First-principles data

When an Ir-on-Ga substitution in hexagonal GaN (charge 0, spin 1, about Cs symmetry, nucleus: Ga with 4 N at 1.94 to 1.96 Å, 3.22 Å from the atom with the most spin, mean of 2 alike) is calculated with PBEsol on HSE06 geometries, the nuclear quadrupole coupling constant (NQCC) of gallium-69 is 5.53 MHz and the Voronoi spin population of the atom is 0.011 electrons.